DFT results

| Crystal | Symmetry | Case | Functional | Remark | Axial ⁹¹Zr hyperfine coupling b (A∥ = a + 2b) [MHz] |
|---|---|---|---|---|---|
| monoclinic O₂Zr | - | hydrogen in an interstitial position adjacent to a substitutional nitrogen impurity at the oxygen site, charge -1, spin 1/2, on the O site with 3 Zr at a mean 2.09 Å, about C1 symmetry, nucleus: Zr with 6 O at 2.13 to 2.28 Å, 1 N at 2.17 Å and 1 H at 2.41 Å, with the most spin | PBEsol on HSE06 geometries | hardly checked against measurements for such a metal; this charge is never the stable one; the orbital term is left out, and may be large; the isotropic part lacks core polarization | -6.86 |
| HfZrO4 | Pc | interstitial O next to interstitial O, polar orthorhombic phase, Hf and Zr in alternate (001) planes, charge -1, spin 1/2, about C1 symmetry, nucleus: Zr with 9 O at 2.04 to 2.82 Å, 2.1 Å from the atom with the most spin | PBEsol on HSE06 geometries | this charge is never the stable one; the isotropic part lacks core polarization | -0.91 |